Calculations on Zn₃Cu₂CaO₆ (P31m) with DFT-r2SCAN yield a density of 5.116 g/cm³, a mean distance to the nearest neighbour of 1.974 Å, a lattice constant a of 5.651 Å, a lattice constant c of 5.391 Å and a mean distance from the Ca site to its 4 nearest neighbours of 2.256 Å.